tetragonal SrHfO3 in I4/mcm, (100) surface, 5.7 Å film / DFT (PBEsol) / E_vac − E_CBM 1.7 eV
ordered SnS₁.₅Se₀.₅ in No. 12, 2D form, 2-layer stack / r2SCAN meta-GGA / E_vac − E_CBM 5.1 eV
aluminum(III) oxide (Al₂O₃) in No. 160, (11-20) surface, thickness t = 9.0 Å / DFT (PBEsol) / E_vac − E_CBM 3.4 eV; vs observed: Al2O3 (amorphous): electron affinity 3 eV
Sb₂AsS₂ in No. 12, (110) surface, thickness t = 7.3 Å / r2SCAN meta-GGA / E_vac − E_CBM 4.1 eV
ordered Ga₀.₇₅Al₀.₂₅As in No. 8, (010) surface, thickness t = 10.2 Å / HSE06@PBE / E_vac − E_CBM 4.0 eV
InGaAsBi in No. 160, (11-20) surface, thickness t = 6.6 Å / r2SCAN meta-GGA / E_vac − E_CBM 4.3 eV
zinc-blende gallium(III) antimonide in No. 216, (110) surface, thickness t = 4.4 Å / DFT-LDA / E_vac − E_CBM 4.2 eV; vs observed: electron affinity 4.06 eV (single crystal, (110) face, photoelectric threshold minus gap)
InBPSb in No. 156, (11-20) surface, thickness t = 5.9 Å / HSE06@PBE / E_vac − E_CBM 4.4 eV
MgO in Fm-3m, (001) surface, 12.6 Å film / DFT (PBEsol) / E_vac − E_CBM 1.6 eV; vs observed: MgO (rocksalt, Fm-3m): electron affinity 0.85 eV (300 K)
rhombohedral tetraaluminium tricarbide, (11-20) surface, thickness t = 6.7 Å / DFT-LDA / E_vac − E_CBM 3.5 eV
K₄ZnP₂ in No. 166, (11-20) surface, thickness t = 13.9 Å / HSE06@PBE / E_vac − E_CBM 2.1 eV
diantimony trisulfide (Sb₂S₃) in No. 166, 2D form, 3-layer stack / SCAN / E_vac − E_CBM 5.1 eV
Ga₅P₂As₂Sb in No. 44, (100) surface, thickness t = 4.0 Å / DFT (PBEsol) / E_vac − E_CBM 3.8 eV
BSbO₄ in No. 82, (100) surface, thickness t = 4.8 Å / HSE06@PBE / E_vac − E_CBM 2.1 eV
ordered GaP₀.₄As₀.₆ in No. 44, (100) surface, thickness t = 3.9 Å / DFT (PBEsol) / E_vac − E_CBM 3.7 eV
corundum-type gallium sesquioxide, (0001) surface, thickness t = 4.5 Å / DFT (PBEsol) / E_vac − E_CBM 3.8 eV; vs observed: Ga2O3 (C2/m): electron affinity 4 eV
GaTeCl, 2D form / HSE06@PBE / E_vac − E_CBM 3.9 eV
wurtzite BP in P63mc, (10-10) surface, 5.5 Å film / DFT (PBE) / E_vac − E_CBM 4.6 eV
Ge3H, sheet, with Br for the outermost H / r2SCAN meta-GGA / E_vac − E_CBM 5.1 eV
In₂Ga₂P₃Bi in No. 8, (010) surface, thickness t = 6.1 Å / DFT-LDA / E_vac − E_CBM 4.8 eV
ordered GaSe₀.₅S₀.₅, neutral S-on-Se antisite defect in a sheet, 32 atoms per supercell / PBE+D3 / E_vac − E_CBM 4.1 eV
GeSSe, sheet / DFT (PBE) (remark: doubtful) / E_vac − E_CBM 5.9 eV
Li₂CdSiGe₂ in No. 160, (11-20) surface, thickness t = 4.3 Å / DFT (PBE) / E_vac − E_CBM 3.5 eV
InGa₂Al₂Sb₅ in No. 160, (11-20) surface, thickness t = 8.8 Å / DFT (PBEsol) / E_vac − E_CBM 4.1 eV
ordered Cs₀.₅K₀.₅F in No. 123, (110) surface, thickness t = 11.7 Å / HSE06@PBE / E_vac − E_CBM 0.7 eV
CdZnCl4 in C2/m, sheet, 2 layers / revPBE+D3(BJ) / E_vac − E_CBM 3.7 eV
ordered In₀.₅Al₀.₅Sb in No. 156, (11-20) surface, thickness t = 4.5 Å / HSE06@PBE / E_vac − E_CBM 3.5 eV
ordered AlP₀.₄As₀.₆ in No. 44, (100) surface, thickness t = 5.9 Å / PBE+D4 / E_vac − E_CBM 5.2 eV
ordered InBr₀.₅I₀.₅ in No. 38, (110) surface, thickness t = 9.8 Å / r2SCAN meta-GGA / E_vac − E_CBM 3.3 eV
ordered InP₀.₅As₀.₅ in No. 160, (11-20) surface, thickness t = 8.6 Å / r2SCAN meta-GGA / E_vac − E_CBM 4.0 eV
Sb2Se2Te in R-3m, sheet, 2 layers / r²SCAN+D3(BJ) / E_vac − E_CBM 4.6 eV
BeSiP2, (11-20) film, about 11 Å thick (on the ordered crystal's own axes) / DFT (PBEsol) / E_vac − E_CBM 5.2 eV